Calculated properties

Q: What does r2SCAN+rVV10 give for polar orthorhombic (Pca21) ZrO2 with Ga on 6.25% of the cation sites and compensating vacancies on 1.56% of the O sites ((001) film at -2% biaxial strain, one quasi-random Zr30Ga2O63 cell)?
A: The mean Bader charge of Ga is 2.02 e, the mean Bader charge of Zr is 2.68 e and the mean Bader charge of O is -1.34 e.

Task: estimate the r2SCAN-D4//PBE0-D3(BJ) result for the gas-phase reaction TeH(NEt2) → Te + HNEt2 (remark: not checked against measurements; the products need a change of spin).
Answer: activation enthalpy at 298 K (one step) 118.8 kJ/mol

Task: estimate the r2SCAN+rVV10 result for one Pt atom on free-standing monolayer 1T-ZrS2 with two S vacancies, one in each face and as close as they can be (where it lands).
Answer: Bader charge of Pt -0.97 e, Hirshfeld moment of Pt 0.00 μB, net spin moment 0 μB and shortest Pt-Zr distance 2.63 Å

Q: What does scalar-relativistic r2SCAN give for the isolated neutral Ba–Os diatomic system (lowest electronic state found, relative to the separate atoms) (remark: not checked against measurements; lacks spin-orbit coupling, which matters here)?
A: The interaction energy (2 Å apart) is -1.154 eV and the interaction energy (2.2 Å apart) is -2.698 eV.

Task: estimate the binary-encounter-Bethe (BEB) theory on Hartree-Fock orbitals with an ωB97M-V threshold result for gaseous Rh(iPr-amd) (name: (N,N'-diisopropylacetamidinato)rhodium) (remark: not checked against measurements; Hartree-Fock's electronic state may differ from DFT's; a ground state's spin is unsure; spin-contaminated).
Answer: peak total electron-impact ionization cross section 31.2 Å² and electron energy at the peak of the ionization cross section 76 eV

Task: estimate the rev-vdW-DF2//r2SCAN+rVV10 result for the reaction Hf* + 4 F* + Sn(acac)2(g) → Hf vacancy + HfF3(acac)(g) + SnF(acac)(g) at a top Hf atom (originally bonded to already come out onto the surface, 6.3 Å from its site, and has 6 F) on fluorinated monoclinic HfO2(-111), with 18.3 F per nm² (in a rebuilt form of the surface, 1.31 nm² cell) (remark: r2SCAN+rVV10 missed its lab check on which materials etch; the surface has many rebuilt forms, and lower ones may exist; the surface is metastable, as it has a lower form).
Answer: overall reaction energy per atom removed 1.81 eV

Q: What does ωB97M-V/SMD//B3LYP-D4 give for the solution-phase reaction H3PO4 + Ti(OH)3(NH2) → NH3 + Ti(OH)3(OP(O)(OH)2) with water as the solvent (undissociated molecules at 1 mol/L in pure water, no explicit solvent) (remark: checked against only a few measurements)?
A: The Gibbs energy of reaction at 25 °C is -26.4 kJ/mol and the electronic energy of reaction is -26.5 kJ/mol.

Q: What does ωB97M-V without VV10//ωB97X-D3(BJ) give for gaseous Te(tBu)2 (name: bis(tert-butyl)tellurium)?
A: The dipole moment is 1.41 D.

Q: What does RPBE on r2SCAN geometries give for iridium interstitial in amorphous TiN (relaxed from the largest voids, mean over sites) (remark: not checked against measurements; a learned potential made the glass)?
A: The solution energy (against bulk Ir) is 1.00 eV.

Q: What does ωB97M-V//ωB97X-D3(BJ) give for the gas-phase ion-pair formation e⁻ + ZnEt(OSiH3) → ZnEt⁺ + SiH3O⁻ + e⁻ (remark: not checked against measurements)?
A: The thermochemical threshold energy at 0 K is 8.41 eV.

Task: estimate the RPBE//rev-vdW-DF2 result for adsorbed N(CH3)3 on Cu(111) (remark: the same calculation in rev-vdW-DF2 missed its lab check).
Answer: adsorption energy (negative if bound) 0.18 eV and formation energy (against CH4(g), NH3(g) and H2(g)) 3.34 eV

Task: estimate the rev-vdW-DF2 result for transfer of C2H4 from adsorbed Rh(C2H4) to the Rh(211) surface, leaving a Rh adatom (remark: this method missed its lab check; the saddle is mainly another motion than the bond's breaking).
Answer: activation barrier from the adsorbed reactant 0.50 eV

Q: What does r2SCAN meta-GGA give for a Ga atom (bonded to 4 O; 3.69 Å from the defect) at interstitial H (charge -1; as H on metal; nearest metals Zn at 1.7 Å, Zn at 1.7 Å, Zn at 2.6 Å, Zn at 2.8 Å and Zn at 3.3 Å) in amorphous InGaZnO4 (remark: not checked against measurements; a learned potential made the glass; usually not the lowest form at this charge; includes a lasting rearrangement of the glass; without the cell's charged background, about 0.2 eV higher per unit of positive charge; with the core hole its sign may differ)?
A: The initial-state Ga 1s binding-energy shift (relative to its element's mean in the defect-free film) is -0.26 eV and the initial-state Ga 1s binding-energy shift (relative to the same atom without the defect) is -0.03 eV.

Task: estimate the ωB97M-V//ωB97X-D3(BJ) result for the bimolecular gas-phase addition step H2 + MoO2Cl2 → Mo(OH)2Cl2.
Answer: Eckart tunneling factor at the highest transition state (100 °C, singlet path) 450, Eckart tunneling factor at the highest transition state (200 °C, singlet path) 12, Eckart tunneling factor at the highest transition state (300 °C, singlet path) 4.1 and Eckart tunneling factor at the highest transition state (400 °C, singlet path) 2.6

Task: estimate the ωB97M-V/C-PCM//B3LYP-D4 with no outer waters and a literature proton hydration energy result for the aqueous half-reaction [CoF4(H2O)2]⁻ + e⁻ ⇌ [CoF4]²⁻ + 2 H2O (remark: the same calculation in ωB97M-V/SMD missed its lab check).
Answer: standard reduction potential vs SHE 1.40 V

Q: What does r2SCAN+rVV10 give for a free-standing (010) film of 9 cation layers cut from θ (C2/m) Al2O3 (indexed on a 11.8 × 2.9 × 5.6 Å cell, bare) (remark: not checked against measurements)?
A: The mean bond length in cation layer 1 (counted from the surface, mean of both faces) is 1.763 Å, the mean bond length in cation layer 2 (counted from the surface, mean of both faces) is 1.810 Å, the mean bond length in cation layer 3 (counted from the surface, mean of both faces) is 1.848 Å, the mean bond length in cation layer 4 (counted from the surface, mean of both faces) is 1.850 Å and the mean bond length in cation layer 5 (counted from the surface, mean of both faces) is 1.850 Å.

Task: estimate the ωB97M-V//ωB97X-D3(BJ) result for the gas-phase oxidative addition RhCp + NH3 → RhH(NH2)Cp (remark: this method missed its lab check on activation energies).
Answer: activation enthalpy at 298 K (from separated reactants, singlet path) 30.6 kJ/mol

Q: What does RPBE//rev-vdW-DF2 give for CH2NH2(ads) on IrAl(110) with Al/Ir termination (remark: the same calculation in rev-vdW-DF2 missed its lab check)?
A: The formation energy (against CH4(g), NH3(g) and H2(g)) is 1.16 eV.

Q: What does RPBE + a Boltzmann size-effect model give for L10 ZnPd (averaged over orientations, single crystal with fully diffuse surfaces) (remark: not checked against measurements; its bulk resistivity comes from a calculation that missed its lab check)?
A: The square-wire resistivity at 295 K (5 nm wide) is 30.3 μΩ cm, the square-wire resistivity at 295 K (10 nm wide) is 17.5 μΩ cm, the square-wire resistivity at 295 K (20 nm wide) is 10.9 μΩ cm and the square-wire resistivity at 295 K (50 nm wide) is 6.96 μΩ cm.

Q: What does r2SCAN meta-GGA give for an O atom (bonded to 4 In; 2.87 Å from the defect) at interstitial H (charge -1; as H on metal; nearest metals In at 1.8 Å, In at 2.1 Å, In at 2.9 Å, In at 2.9 Å and In at 3.2 Å) in amorphous 10:1:1 indium-gallium-zinc oxide (remark: not checked against measurements; a learned potential made the glass; usually not the lowest form at this charge; without the cell's charged background, about 0.2 eV higher per unit of positive charge; with the core hole its sign may differ)?
A: The initial-state O 1s binding-energy shift (relative to its element's mean in the defect-free film) is 0.24 eV and the initial-state O 1s binding-energy shift (relative to the same atom without the defect) is 0.29 eV.

Task: estimate the r2SCAN + Boltzmann transport with a constant mean free path result for the Mo-Al compound MoAl12 [Im-3] (r2SCAN structure) (remark: this method missed its lab check).
Answer: apparent carrier density from the size of the mean Hall coefficient at 295 K 1.20 ×10²² cm⁻³ and Hall mobility at 295 K per nm of mean free path 2.38 cm²/(V s)

Q: What does RPBE//rev-vdW-DF2 give for the reaction H2* + F* → HF* + H* on Ir(111) precovered with 7.8 F per nm² (1.03 nm² cell) (remark: it binds differently on the clean surface; the clean surface's value is doubtful)?
A: The energy of the transition state less that on the clean surface, both relative to the gas is -0.15 eV.

Task: estimate the r2SCAN+rVV10 result for antipolar Pbca-ZrO2 with 3.12% of the host cations replaced by magnesium and 1.56% of the oxygen sites left vacant to compensate (clamped to the polar phase's (001) plane at +2% biaxial strain, in its own lowest orientation, one quasi-random Zr31MgO63 cell) (remark: not checked against measurements).
Answer: energy relative to the polar Pca21 film -19.4 meV per formula unit

Task: estimate the DD-PBE0 result for an interstitial O2 molecule in a-InGaZnO of composition In:Ga:Zn = 1:2:1 (at a site beside a void where it rests at charge 0 as a triplet O2 molecule, with O bonded to Zn at 2.37 Å, and O bonded to no metal, Fermi level at the conduction band minimum, against O2 gas) (remark: a learned potential made the glass; not checked against measurements, and a related check on crystals missed; without dispersion; one site in one model; includes a lasting rearrangement of the glass).
Answer: formation energy (charge 0) 1.18 eV, formation energy (charge -1) -0.05 eV and formation energy (charge -2) -1.20 eV

Q: What does r2SCAN meta-GGA give for F_Se at the (111) intrinsic stacking fault in zinc(II) selenide (ZnSe) [F-43m] (charge +1)?
A: The Bader charge of F (on the site nearest the fault plane) is -0.80 e, the distance from F to its nearest atom (on the site nearest the fault plane) is 2.016 Å, the Bader charge of F (far from the fault) is -0.80 e and the distance from F to its nearest atom (far from the fault) is 2.011 Å.

Q: What does r2SCAN meta-GGA give for In on Ga's site next to a vacancy of Ga in beta-Ga2O3 [C2/m] (in its lowest form at each charge) (remark: the supercell may bias an open shell's anisotropy; not checked against measurements)?
A: The slope of the formation energy with tensile biaxial strain in the (001) plane (charge -1, Fermi level at the valence band top) is -10 meV/% and the slope of the formation energy with tensile strain under uniaxial stress along [100] (charge -1, Fermi level at the valence band top) is -35 meV/%.

Q: What does HSE06 ΔSCF on r2SCAN geometries give for an In atom (with a share of the trapped electrons; neighbours O at 2.14, 2.20, 2.27 and 2.35 Å; nearest metal Zn at 2.58 Å; 3.4 Å from the defect) at an O vacancy holding one H (charge -1; as H on metal; the missing O was bonded to 1 In, 1 Ga and 1 Zn; nearest metals Ga at 2.1 Å, Zn at 2.3 Å, Zn at 3.1 Å, In at 3.4 Å and Zn at 3.5 Å) in amorphous In-Ga-Zn oxide (In:Ga:Zn = 1:3:6) (remark: not checked against measurements; a learned potential made the glass; it may ionize in a larger cell; metals trap two of the electrons, and in HSE06 such forms are almost never as stable as charge +1; without the cell's charged background, about 0.2 eV higher per unit of positive charge)?
A: The core-level In 3d binding-energy shift (relative to its element's mean in the defect-free film) is -0.99 eV.

Task: estimate the r2SCAN meta-GGA result for an O atom (bonded to 1 In and 3 Zn; 3.01 Å from the defect) at an O vacancy holding one H (charge +1; as H on metal; the missing O was bonded to 4 Zn; nearest metals Zn at 2.0 Å, Zn at 2.1 Å, Zn at 2.2 Å, Zn at 2.6 Å and Zn at 3.6 Å) in non-crystalline In-Zn oxide of metal composition In:Zn = 1:5 (remark: such values missed their lab check; a learned potential made the glass; includes a lasting rearrangement of the glass).
Answer: quadrupole coupling C_Q of ¹⁷O -1.63 MHz and field-gradient asymmetry η 0.49

Q: What does r2SCAN meta-GGA give for the Sc vacancy on the Sc/Si-terminated (001) surface of CrB-type ScSi (ideal cut) (remark: not checked against measurements)?
A: The effective formation energy (against the bulk, stoichiometric crystal at 300 °C) is 1.15 eV.

Task: estimate the RPBE//rev-vdW-DF2 result for the reaction Ta(N(CH3)2)(NH2)* → Ta(HN(CH3)2)(NH)* on N-terminated ε-TaN(10-11) (remark: this method puts whole depositions too far uphill).
Answer: reaction energy (each species adsorbed separately) 0.19 eV

Q: What does optB86b-vdW give for a 5-layer stack of WS2 in AbA CaC BcB AbA BaB stacking (sites lettered from the bottom, anions in capitals) (remark: not checked against measurements)?
A: The spacing between the facing atomic planes of layers 1 and 2 (from the bottom) is 3.067 Å, the spacing between the facing atomic planes of layers 2 and 3 (from the bottom) is 3.065 Å, the spacing between the facing atomic planes of layers 3 and 4 (from the bottom) is 3.066 Å and the spacing between the facing atomic planes of layers 4 and 5 (from the bottom) is 3.075 Å.

Q: What does r2SCAN+rVV10 give for wurtzite AlN co-doped with Mg (16.7% of cation sites) and Hf (16.7% of cation sites) ((0001) film at -2% biaxial strain, one quasi-random Al32Mg8Hf8N48 cell)?
A: The mean Bader charge of Al is 2.50 e, the mean Bader charge of Mg is 1.69 e, the mean Bader charge of Hf is 2.31 e and the mean Bader charge of N is -2.33 e.